Computed values

| Compound | Symmetry | System | Theory | Remark | Result |
|---|---|---|---|---|---|
| BN2S2OF7 | P21/m | - | r2SCAN+rVV10 | - | modulus of elasticity in shear 8 GPa; E-modulus 20 GPa |
| BaMg2ZnGa2Ge2O10F2 | C2 | carriers: electrons | HSE06 with spin-orbit coupling where it matters, over all directions | - | electron effective mass m* 0.41 m_e |
| Sr2GeO4 | Pnma | element: O, temperature: 1200, vacancies: 2 | PET-MAD corrected by r2SCAN, by classical dynamics | an upper limit | log10 of the O tracer diffusion coefficient (or its upper bound) at 1200 K with 2% O vacancies, from MD with a DFT-corrected potential -7.74 cm²/s; logarithm of the oxygen ion conductivity (or its upper limit) at 1200 K with 2% vacancies on the oxygen sublattice -2.29 log₁₀ of S/cm |
| alpha-TeO2 | P41212 | - | HSE06 | - | minimum vertical separation between the two lowest conduction bands near the CBM (HSE06, up to 5 eV) 0.42 eV |
| Ag2SnTe2Se | Cmc21 | (0 1 0)-oriented surface | r2SCAN+rVV10 | perhaps lowered by a distortion | surface energy σ 0.31 J/m² |
| Mo2Se3S4 | C2 | - | r2SCAN+rVV10 | - | calculated E_gap 1.28 eV |
| ScRu2Ga | P4/mmm | (100) surface | r2SCAN | - | surface energy σ 2.12 J/m² |
| Rb2HgI2Cl2 | P21/m | (0 1 1)-oriented surface | r2SCAN+rVV10 | - | surface energy σ 0.17 J/m² |